{"formula": "orthorhombic Zn₂SrO₃", "sg": "Pmn2₁", "xc": "DFT (r2SCAN)", "net magnetic moment μ [μB/atom]": 0.0}
{"formula": "Li2Fe3F8", "sg": "C2/m", "xc": "hybrid DFT (HSE06)", "calculated band gap [eV]": 3.6}
{"formula": "rhombohedral Zr₅Sc₃N₈", "sg": "R3̄m", "xc": "anisotropic Eliashberg theory in r2SCAN", "superconducting transition temperature from anisotropic Eliashberg theory with the r2SCAN functional [K]": 6.7}
{"formula": "Al₂MgO₄ spinel", "sg": "Fd3̄m", "case": "temperature: 300, grain: 20, mass of: Al, mass: 69.7", "xc": "Boltzmann equation in r2SCAN, with Al's mass set to 69.7", "mean LTC at 300 K and 20 nm grain size from BTE calculations with the r2SCAN meta-GGA after changing one element's atomic mass [W m-1 K-1]": 6.40}